Simulation summary

| Formula | Space group | Theory | Result |
|---|---|---|---|
| Au3SrSi | P4/nmm, tetragonal | r2SCAN meta-GGA | nearest-neighbour Au–Si distance 2.38 Å; nearest-neighbour Sr–Au distance 3.28 Å |
| Tm5As2O10Cl | C2/m, monoclinic | r2SCAN meta-GGA | nearest-neighbour As–O distance 1.75 Å; nearest-neighbour Tm–O distance 2.16 Å; nearest-neighbour As–Cl distance 2.99 Å |
| Cu2CdTe3O8Cl2 | P2/c | r2SCAN+U+rVV10 | nearest-neighbour Te–O distance 1.88 Å; nearest-neighbour Cu–O distance 1.91 Å; nearest-neighbour Cd–O distance 2.30 Å; nearest-neighbour Cd–Cl distance 2.56 Å |
| GaFe6Sc12 | Im-3, cubic | r2SCAN meta-GGA | dNN(Fe–Fe) 2.15 Å; nearest-neighbour Sc–Fe distance 2.55 Å; nearest-neighbour Sc–Ga distance 3.15 Å |
| Co4BiO8 | C2/m, monoclinic | r2SCAN+U | nearest-neighbour Co–O distance 1.85 Å; nearest-neighbour Bi–O distance 2.35 Å |
| BaCaPt | P4/nmm | r2SCAN meta-GGA | nearest-neighbour Ca–Pt distance 3.00 Å; nearest-neighbour Ba–Pt distance 3.35 Å |
| C16H15N3O6 | P1, triclinic | r2SCAN+rVV10 | nearest-neighbour H–O distance 0.97 Å; nearest-neighbour H–N distance 1.02 Å; nearest-neighbour C–H distance 1.08 Å; nearest-neighbour C–O distance 1.22 Å; nearest-neighbour O–N distance 1.24 Å; nearest-neighbour C–N distance 1.32 Å |
| Ni3BaP3 | Pm-3n, cubic | r2SCAN meta-GGA | nearest-neighbour Ni–P distance 2.21 Å; nearest-neighbour Ba–Ni distance 3.49 Å |